Simulation summary

a 5-layer stack of GaSe in AbbA BccB CaaC AbbA BccB stacking (sites lettered from the bottom, anions in capitals) was studied in r2SCAN+rVV10 (remark: not checked against measurements), where its average electrostatic potential at the atoms of layer 5 relative to those of layer 4 (layers numbered from the bottom) equals -25.7 mV and its electron transfer into layer 5 from the underlying layer 4 equals 0.73 ×10¹² cm⁻².
The reaction N-H* + Ru(EtCp)(NC4H4) → N-Ru(NC4H4)* + EtCpH (Ru(EtCp)(NC4H4) = (ethylcyclopentadienyl)(pyrrolyl)ruthenium) on AlN(0001), with NH2 on three in four of the top Al atoms and NH3 on the rest (1.00 nm² cell) was studied in r2SCAN+rVV10 (remark: not checked against measurements; the polar slab has an unscreened field), where its energy change of reaction from isolated reactants to adsorbed products equals -0.22 eV.
Interstitial O in 4H-SiC (P63mc) (net spin 1 μB at charge +1 and 0 μB at charge 0, in a metastable form at charge 0) was studied in DD-r2SCAN (remark: such values missed their lab check), where its vertical photoluminescence energy for electron capture at charge +1 equals 1.32 eV and its E_abs for hole photoemission to the valence band from q = +1 (vertical) equals 2.18 eV.
Within PBEsol on r2SCAN+rVV10 geometries, a vacuum-separated ZrO₂ (1̄11) slab containing 5 cation layers and constructed from the monoclinic structure (space group P21/c) (with 1 NH3 taken up on each face per 44 Å² cell) (remark: not checked against measurements; sensitive to the arrangement of H) is found to have a magnitude of the vacuum-level offset between the two faces of 0.00 eV.
hexagonal SnCuLu (P6₃/mmc) (r2SCAN structure) was studied in HSE06 + Boltzmann transport with a constant mean free path (remark: the same calculation in r2SCAN missed its lab check; the mean Hall coefficient's sign depends on the scattering that is assumed), where its ordinary RH at 295 K (H ∥ a, low-field limit, negative if electron-like) equals -1.50 ×10⁻¹⁰ m³/C, its low-field ordinary Hall coeff. (295 K, B ∥ c, n-type negative) equals -0.966 ×10⁻¹⁰ m³/C and its directionally averaged low-field Hall coefficient R0 at T = 295 K equals -1.32 ×10⁻¹⁰ m³/C.
Within r2SCAN+SOC + Boltzmann transport with a constant mean free path, hexagonal Bi₅TiLa₃ (P6₃/mcm) (r2SCAN structure) (remark: the same calculation in r2SCAN missed its lab check; without dispersion, so weakly bound layers or chains may lie too far apart; the mean Hall coefficient's sign depends on the scattering that is assumed; so anisotropic that a polycrystal's value can lie far from the mean) is found to have an ordinary RH at 295 K (H ∥ a, low-field limit, negative if electron-like) of 6.35 ×10⁻¹⁰ m³/C, a low-field ordinary Hall coeff. (295 K, B ∥ c, n-type negative) of 2.40 ×10⁻¹⁰ m³/C and a directionally averaged low-field Hall coefficient R0 at T = 295 K of 5.03 ×10⁻¹⁰ m³/C.
gaseous Si(NMe2)3(Me-amd) (Me-amd: N,N'-dimethylacetamidinato) was studied in PBE0-D3(BJ), where its closest Si-N separation between the central atom and its ligands equals 1.717 Å, its maximum centre–ligand Si–N bond distance equals 3.955 Å, its IAO atomic charge at the Si center equals 1.48 e and its QTAIM charge on the central Si equals 3.15 e.
Within rev-vdW-DF2 on r2SCAN+rVV10 geometries, Mn adatom on a free-standing 1T-HfSe₂ monolayer containing a single top-layer Se vacancy (remark: the same calculation in r2SCAN+rVV10 missed its lab check) is found to have a binding energy at the most stable site, relative to the free atom (positive = bound) of 2.42 eV, a transition-state energy relative to the isolated atom, for passage through the sheet of -1.31 eV, a ΔE at the most stable site, relative to an adatom on the defect-free sheet of -0.12 eV and a relative energy of the pass-through transition state (zero: adatom on pristine sheet) of 0.99 eV.
Within scalar-relativistic PBE0, a single gas-phase pair of neutral Cu and Mo atoms (lowest electronic state found, classical scattering by the repulsive part of the potential, by centre-of-mass energy) (remark: not checked against measurements) is found to have a diffusion cross section at 100 eV of 3.90 Å², a diffusion cross section at 300 eV of 2.45 Å², a diffusion cross section at 1000 eV of 1.38 Å² and a diffusion cross section at 3000 eV of 0.749 Å².
The reaction O-H* + Ru(EtCp)2 → O-Ru(EtCp)* + EtCpH (Ru(EtCp)2 = bis(ethylcyclopentadienyl)ruthenium) at a full inhibitor layer of (dimethylamino)trimethylsilane (bound by SiMe3(NMe2) + H* → SiC3H9* + C2H7N; 2.5 per nm²), less one molecule per cell, on a-HfO₂ (6.7 OH/nm²) (1.19 nm² cell) was studied in ωB97M-V//r2SCAN+rVV10 (remark: not checked against measurements; from a constrained structure, not a true saddle; one patch of a glass that a learned potential made), where its ΔETS (vs. separated reactants) equals 1.53 eV, its energy barrier with respect to the adsorbed state equals 2.75 eV and its ΔETS, inhibited minus uninhibited surface, each at its best site equals 0.62 eV.
An O atom (bonded to 2 Ga and 1 Zn; 3.53 Å from the defect) at an O vacancy holding two H (charge +2; as one H on metal and a hydroxyl; the missing O was bonded to 3 Ga; nearest metals Ga at 1.6 Å, Ga at 2.0 Å, Ga at 2.7 Å, Ga at 3.4 Å and Ga at 3.4 Å) in amorphous Ga-Zn oxide (Ga:Zn = 2:1) was studied in HSE06 on r2SCAN geometries (remark: such values missed their lab check; a learned potential made the glass; includes a lasting rearrangement of the glass), where its nuclear quadrupole coupling constant C_Q of ¹⁷O equals 4.64 MHz.
Within r2SCAN+rVV10, tBuCOOH adsorbed on amorphous SiO2 with 4.1 F per nm² (coverage 0.69 per nm², intact) (remark: one small patch, and a learned potential made the glass; the surface is metastable, as it has a lower form) is found to have a shortest H···O hydrogen-bond distance in O-H···O, adsorbate as donor of 2.28 Å and a largest change in C–C bond distance upon adsorption of 0.014 Å.
Within r2SCAN molecular dynamics, one impact of a neutral 25 eV Ar atom on adsorbate-free W(110) (incident along the normal, on a line that passes 0.87 Å from W at the top and 0.84 Å from W 2.1 Å below the top, slab at 0 K, depths below the host's highest atom, negative above it) (remark: one trajectory, not a mean) is found to have a kinetic energy (KE) of the substrate atoms at a simulation time of 143.8 fs of 2.65 eV and a kinetic energy (KE) of the substrate atoms at a simulation time of 311.8 fs of 3.15 eV.
An O atom (bonded to 1 In, 1 Ga and 2 Zn; 3.85 Å from the defect) at interstitial H (charge -1; as a hydroxyl; nearest metals Zn at 2.6 Å, In at 2.7 Å, In at 2.7 Å, In at 2.8 Å and Zn at 3.0 Å) in amorphous In-Ga-Zn-O (In:Ga:Zn = 2:1:2) was studied in LAK on r2SCAN geometries (remark: such values missed their lab check; a learned potential made the glass; metals trap two of the electrons, and in HSE06 such forms are almost never as stable as charge +1; includes a lasting rearrangement of the glass), where its nuclear quadrupole coupling constant C_Q of ¹⁷O equals -2.23 MHz.
Within rev-vdW-DF2, HexSH adsorbed on bare Mo(110) (coverage 0.89 per nm², intact) (remark: the same calculation in r2SCAN+rVV10 missed its lab check; at best metastable, as a reacted form is lower in r2SCAN+rVV10) is found to have an adsorption energy, defined as E(adsorbate/surface) − E(surface) − E(free adsorbate) of -2.01 eV.
Within r2SCAN, the N dopant at the O site of amorphous In-Zn-O with cation ratio In:Zn = 2:1 (at an O site originally bonded to In at 2.09 Å, In at 2.09 Å, In at 2.12 Å) (remark: a learned potential made the glass; not checked against measurements, and a related check on crystals missed; one site in one model; includes a lasting rearrangement of the glass) is found to have a reaction energy Er for occupying the vacant O site from ½N₂ (charge state going from 0 to -1, electron chemical potential at the CBM, negative if downhill) of 1.79 eV and a reaction energy Er for occupying the vacant O site from ½N₂ (charge state going from +2 to -1, electron chemical potential at the CBM, negative if downhill) of 3.16 eV.